| formula | space group | functional | result |
|---|---|---|---|
| Ag$_{2}$NbO$_{2}$(PO$_{4}$) | No. 12 | r2SCAN | field gradient Vzz (Ag) -8.81 ×10²¹ V/m²; field gradient's asymmetry (Ag) 0.20; field gradient Vzz (Nb) -7.20 ×10²¹ V/m²; field gradient's asymmetry (Nb) 0.59; quadrupole coupling size (Nb) 55.7 MHz; highest NQR line (Nb) 9.02 MHz |
| RbCu$_{2}$Br$_{2}$Cl | No. 63 | r²SCAN+rVV10 | computed least direct gap 2.11 eV |
| FePt$_{4}$ | No. 166 | r2SCAN | elastic constant (C11) 396 GPa; elastic constant (C12) 182 GPa; elastic constant (C13) 175 GPa; elastic constant (C33) 369 GPa; elastic constant (C44) 45.8 GPa; elastic constant (C14) -18.2 GPa |
| NaReNiP$_{2}$ | No. 119 | r2SCAN | computed band gap with spin-orbit coupling 0.00 eV |